We ran TPSSh on PbHgSeTe [P3m1] and found that its calculated E_g^dir is 0.281 eV.
When orthorhombic PtNi [Pmmn] is calculated with DFT-r2SCAN, the bulk modulus K is 232 GPa.
We ran SevenNet-0+D3(BJ) (machine-learned potential) on Sr2SeI2 [R-3m] and found that its lowest optical phonon frequency at Γ (imaginary shown as negative) is 42.29 cm^-1.
When MgCd2ZnS4 [P-42m] is calculated with PET-MAD-S 1.6 (machine-learned potential), the atomic volume is 23.1 Å³ per atom.
We ran mBJ on Ga2Al4P5As [Cm] (+3% biaxial strain in the (001) plane, other dimensions held) and found that its calculated VBM–CBM gap is 2.27 eV.
When rhombohedral Ga₃Al₂N₄P [R3m] (external pressure of 6 GPa) is calculated with DFT-PBEsol, the atomic volume is 12.0 Å³ per atom.
We ran MS2 on hexagonal Ti₄SnSb [P6̄m2] (remark: doubtful: it includes the strain energy of another functional's geometry) and found that its formation energy from the elements is -0.44 eV per atom.
When orthorhombic In₂AlBSb₄ [Amm2] is calculated with TPSS, the atomic volume is 29.5 Å³ per atom.
When rhombohedral CaZrN₂ [R3̄m] is calculated with DFT-r2SCAN, the lowest optical phonon frequency at Γ (imaginary shown as negative) is 132.6 cm^-1.
We ran DFT-r2SCAN on tetragonal Co₂VSi₂ [I4/mmm] and found that its calculated density is 6.168 g/cm3, its mean NN distance is 2.299 Å, its a is 3.541 Å, its length of lattice vector c is 9.664 Å and its mean distance d_avg of the 16 nearest atoms from the V site is 2.871 Å.
When cubic NiCdC₆N₆ [Fm3̄m] is calculated with DFT-PBEsol, the atomic volume is 21.6 Å³ per atom.
We ran rVV10 on monoclinic GeCl₃F₃Si [C2/m] (external pressure of 4 GPa) and found that its calculated E_g^dir is 4.236 eV.
We ran optB88-vdW on W2Mo2P5As3 [Cm] (at 6 GPa) and found that its density of states within about 0.4 eV of the Fermi energy is 0.211 states/eV per atom.
When UPd4Al [F-43m] is calculated with DFT-HSE06 (remark: doubtful: a missing or small moment may come from starting with too little spin, or none), the formation energy from the elements is -0.51 eV per atom.
We ran AK13 on orthorhombic lead zirconate [Amm2] (-0.75% [001] uniaxial strain) and found that its electron band mass is 0.45 m_e.
When CdPb4Se5 [I4/mmm] is calculated with HSEsol, the calculated VBM–CBM gap is 0.77 eV.
When monoclinic Co₂PdPtMn₈ [C2/m] is calculated with DFT-HSE06 (remark: doubtful: the cell isn't fully relaxed), the atomic volume is 16.1 Å³ per atom.
We ran DFT (LDA) on rhodochrosite (manganese carbonate) (-1% [0001] uniaxial strain) and found that its calculated E_g^dir is 1.997 eV.
We ran SevenNet-l3i5 (machine-learned potential) on Zr2Ti2Fe2As3 [Imm2] (remark: doubtful: it relaxed to a cell whose proportions differ from the given one's by over 8%) and found that its atomic volume is 15.8 Å³ per atom.
We ran PET-OMat-S (machine-learned potential) on CaMgGe [P-62m] (+2.4% uniaxial strain along [0001], other dimensions held) and found that its total energy per atom referenced to zero strain is 3.480 meV per atom and its stress along the uniaxial loading direction (positive for tension) is 1.938 GPa.
We ran PBEsol+DMFT on tetragonal strontium yttrium ruthenate [P4/mmm] and found that its largest long-lived d-shell local moment in the paramagnetic state is 2.335 μB and its largest equal-time local magnetic moment of any d shell is 2.663 μB.
When KAlSe2 [I4/mcm] (-2.4% biaxial strain in the (001) plane) is calculated with PBEsol+D3(BJ), the calculated VBM–CBM gap is 2.73 eV.
When RhIn2 [Fm-3m] is calculated with AM05, the calculated VBM–CBM gap is 0.00 eV.
When orthorhombic Y₃Sb₂Se [Immm] is calculated with DFT-r2SCAN, the calculated density is 5.834 g/cm3, the mean NN distance is 3.016 Å, the a is 4.288 Å, the lattice parameter b is 6.084 Å, the length of lattice vector c is 12.86 Å and the mean distance d_avg of the 6 nearest atoms from the Y site is 3.035 Å.